DFT results

optB88-vdW predicts that monoclinic V3Si2Ge4 [C2] (remark: doubtful: it includes the strain energy of another functional's geometry) has a formation energy referenced to the P6222 phases of VGe2 and VSi2 of 26.51 meV per atom.